tetragonal perovskite cesium strontium chloride(100) surface, 3.9 Å thick by hybrid DFT (HSE06) → calculated VBM–CBM gap 5.40 eV
InAlS2 (space group Ima2), (010) surface, 4.5 Å film by hybrid DFT (HSE06) → calculated VBM–CBM gap 2.65 eV
Ta-Mo compound TaMo2 (space group Fd-3m) by BLYP → calculated VBM–CBM gap 0.00 eV
Ba6SbAsCl2Br4 (space group I4/mmm) by TM → calculated VBM–CBM gap 0.90 eV